First-principles data

HSE06 gives the oxygen vacancy after H addition in the near-interface region of Al₂O₃ (amorphous) on In₂O₃(001) (bixbyite) (1.9 Å into the a-Al₂O₃ from interface 1) (remark: one site in one model; includes a wider rearrangement of the stack; a lower structure may be missing; the passivant doesn't stay bonded at the defect; its depth differs with its charge; not checked against measurements) a binding energy (positive if bound) relative to interstitial H 4.9 Å into the amorphous Al2O3 (Fermi level at the VBM of bixbyite In2O3) of 0.94 eV and a binding energy (positive if bound) relative to interstitial H 4.9 Å into the amorphous Al2O3 (Fermi level at the CBM of bixbyite In2O3) of 0.94 eV.